Compound  Case  Functional  Result
[NiCl₂(H₂O)₄] (solvent: water)  spin-1 octahedral complex  B3LYP-D4/C-PCM with 12 explicit outer waters  d_avg(Ni–Cl) 2.462 angstrom; average nickel–water bond length 2.122 angstrom; no. of H-bonds donated to outer H₂O 8; number of hydrogen bonds donated to the solute by outer-shell water molecules 8
[NiCl(OH)(H₂O)₄] (solvent: water)  spin-1 octahedral complex  B3LYP-D4/C-PCM with 12 explicit outer waters  d_avg(Ni–Cl) 2.490 angstrom; mean Ni–O(hydroxo) distance 2.043 angstrom; average nickel–water bond length 2.126 angstrom; no. of H-bonds donated to outer H₂O 8; number of hydrogen bonds donated to the solute by outer-shell water molecules 7
aqueous species NiCl₂(H₂O)₄⁺  octahedrally coordinated, doublet spin state  B3LYP-D4/C-PCM with 12 explicit outer waters  d_avg(Ni–Cl) 2.237 angstrom; average nickel–water bond length 2.039 angstrom; no. of H-bonds donated to outer H₂O 6; number of hydrogen bonds donated to the solute by outer-shell water molecules 2
[NiCl₃(H₂O)₃]⁻ in aqueous solution  spin-1 octahedral complex  B3LYP-D4/C-PCM with 12 explicit outer waters  d_avg(Ni–Cl) 2.471 angstrom; average nickel–water bond length 2.127 angstrom; no. of H-bonds donated to outer H₂O 6; number of hydrogen bonds donated to the solute by outer-shell water molecules 9